Simulation summary

crystal  system  method  result
product adduct in the gas-phase ligand-exchange reaction of GaHF$_2$ with BH$_3$ to give GaH$_2$F and BH$_2$F  spin singlet  ωB97X-D3(BJ)  r(Ga–F) of the scissile bond 1.97 angstrom; Mayer bond order (MBO) of the Ga–F bond cleaved during the reaction 0.45; r(B–H) of the scissile bond 3.51 angstrom; Mayer bond order (MBO) of the B–H bond cleaved during the reaction 0.00; gallium–hydrogen distance for the bond that the reaction forms 1.55 angstrom; Mayer bond order for the gallium–hydrogen bond established in the course of the reaction 0.97
the gas-phase ligand exchange PtF6 + Ga(CH3)3 → Pt(CH3)F5 + Ga(CH3)2F  -  ωB97X-D3(BJ)  d(Ga–F) of the new bond in the second product 1.78 angstrom; Mayer bond order of the second product's new gallium–fluorine bond 0.93; Ga Hirshfeld charge (product 2) 0.59 e
reactant-side complex (gas-phase ligand exchange, GaF$_3$ + SiH(CH$_3$)$_3$ → GaHF$_2$ + SiF(CH$_3$)$_3$)  spin singlet  ωB97X-D3(BJ)  r(Ga–F) of the scissile bond 1.76 angstrom; Mayer bond order (MBO) of the Ga–F bond cleaved during the reaction 0.93; r(Si–H) of the scissile bond 1.56 angstrom; Mayer bond order (MBO) of the Si–H bond cleaved during the reaction 0.64; gallium–hydrogen distance for the bond that the reaction forms 1.78 angstrom; Mayer bond order for the gallium–hydrogen bond established in the course of the reaction 0.29